Calculated properties

DFT (LDA) gives rutile TiO2 with 2 Y for Ti and 1 O vacancy in 8 formula units (lowest arrangement found, (001) film at -2% biaxial strain, space group C2, the ideal rutile cell's axes a ≤ b, single domain at 0 K and fixed strain) (remark: the same calculation in r2SCAN+rVV10 missed its lab check; a very soft mode makes the permittivity uncertain normal to the film; the cell is polar, so this may be a frozen ferroelectric's response; its symmetry isn't settled; undoped rutile TiO2 comes out much too soft) a lower bound on the mean static permittivity of 38, a lower bound on the static permittivity normal to the film of 50.0, a lower bound on the static permittivity along a of 32, a lower bound on the static permittivity along b of 32 and a lower bound on the static permittivity along c of 50.0.

rev-vdW-DF2//r2SCAN+rVV10 gives the removal of one surface atom as H2O(g) on rutile-type TiO2(110) slab with 1.7 HCl per nm² adsorbed on its originally bare surface (1.15 nm² cell) (remark: not checked against measurements; an upper bound; sensitive to the slab's thickness) a removal energy (at the easiest site found, with any ligands taken from the surface) of 2.70 eV.

r2SCAN with HSE06 band edges gives Cr on Hf's site in HfO2 (Pca21) (with the pure elements as reservoirs) (remark: not checked against measurements) a formation energy with Fermi level in mid gap of 5.07 eV and a most stable charge with Fermi level in mid gap of -1 e.

DFT-HSE06 gives a Ga dangling bond (backed by three N) with Ge in place of the Ga near the interface of SiO2 on the polar faces of GaN (0.7 Å into the GaN from interface 1, the Ga face, (0001), of GaN against SiO2) (remark: one site in one model; a hybrid's energy for a metal is a doubtful reference; not checked against measurements) a passivation reaction energy (negative if exothermic) exchanging atoms with Ge and α-Ga (Fermi level at mid-gap of GaN) of 1.18 eV.

PBE0-D3(BJ) on r2SCAN+rVV10 geometries gives the reaction Si-O + NH3 → Si-NH2 + H-O of one molecule with one Si-O bond in methylated silica glass (SiCOH) with three Si atoms for every two methyl groups (simulation cell Si27C18O45H54) (lowest found in a search over such bonds) (remark: barely checked against measurements; the glass is a bond-switching model; probably about 0.2 eV too low, to judge by coupled cluster on molecules) a transition-state energy (relative to the free gas and the empty glass) of 0.98 eV.

DFT-r2SCAN gives an O atom (bonded to 3 Ga; 3.81 Å from the defect) (the higher in coupling of 2 such) at an O vacancy holding two H (charge 0; as two H on metals; the missing O was bonded to 4 Ga; nearest metals Ga at 1.6 Å, Ga at 2.1 Å, Ga at 2.3 Å, Ga at 2.3 Å and Ga at 3.2 Å) in amorphous In-Ga oxide (In:Ga = 1:2) (remark: such values missed their lab check; a learned potential made the glass) a quadrupole coupling C_Q of ¹⁷O of 5.74 MHz and a field-gradient asymmetry η of 0.55.

optB88-vdW//rev-vdW-DF2 predicts that CO2(ads) → CO(ads) + O(ads) on Si-terminated NbSi2(10-12) (remark: not checked against measurements; the surface itself rearranges) has a reaction energy (each species adsorbed separately) of -1.57 eV.

DFT-HSE06 predicts that Sn on B's site beside an adatom of H in free-standing monolayer h-BN (remark: the conduction band edge is a weakly bound state; such values missed their lab check) has a transition level below conduction band (+1/0) of 6.19 eV and a transition level below conduction band (0/-1) of 0.77 eV.

HSE06 on r2SCAN geometries gives a Ga atom (bonded to 4 O; 3.09 Å from the defect) at interstitial H (charge -1; as a hydroxyl; nearest metals Ga at 2.3 Å, Ga at 2.4 Å, Ga at 3.0 Å, Ga at 3.0 Å and Ga at 3.1 Å) in amorphous InGaZnO4 with a low mass density of 5.53 g cm⁻³ (remark: such values missed their lab check; a learned potential made the glass; metals trap two of the electrons, and in HSE06 such forms are almost never as stable as charge +1; includes a lasting rearrangement of the glass) a quadrupole coupling C_Q of ⁷¹Ga of 17.5 MHz.

PBE0-D3(BJ) on r2SCAN+rVV10 geometries gives the reaction La-O + NH3 → La-NH2 + H-O of one molecule with one La-O bond in a-LaAlO3 (at one 2.28 Å bond picked for a low transition state, with the attacked La bonded to 6 O, and the leaving O to 3 La at angles of 103° and 114° to the bond) (remark: a learned potential made the glass) a computed gap of the cell at Γ (before the molecule comes) of 6.04 eV and a computed gap of the cell at Γ (with the molecule beside it, before it reacts) of 6.07 eV.

transition-state theory on HSE06-D3(BJ)//r2SCAN+rVV10 gives the reaction CH3* + H* → CH4(g) (recombinative desorption) at the two atoms of one dimer (Si-CH3 and Si-H) on 2×1-reconstructed Si(001), otherwise H-terminated (2.36 nm² cell) (remark: r2SCAN+rVV10 missed its lab check on barriers) a log10 of the rate constant of crossing the barrier in s⁻¹ (400 °C) of -7.7, a log10 of the rate constant of crossing the barrier in s⁻¹ (600 °C) of -2.8, a log10 of the rate constant of crossing the barrier in s⁻¹ (800 °C) of 0.2 and a log10 of the rate constant of crossing the barrier in s⁻¹ (1000 °C) of 2.3.

r2SCAN+rVV10//rev-vdW-DF2 gives SiCl3N(CH3)2(ads) → SiCl2N(CH3)2(ads) + Cl(ads) on Si-terminated TaSi2(10-12) (remark: not checked against measurements) a reaction energy (each species adsorbed separately) of -1.53 eV.